Calculated properties

crystal  case  functional  core-level Ir 4f7/2 binding energy (from the Fermi level, calibrated to one measured line) [eV]  core-level Ir 4f7/2 binding-energy shift (relative to the substrate's own line) [eV]
p(2×2)-O/Ir(111) (0.25 ML, fcc hollow)  surface Ir atom (bonded to 9 Ir, and to C of the adsorbate; 1.2 Å below the adsorbate-free surface's top heavy atom) beside intact adsorbed CH3, coverage 0.98 per nm²  PBEsol ΔSCF on r2SCAN+rVV10 geometries  60.37  -0.44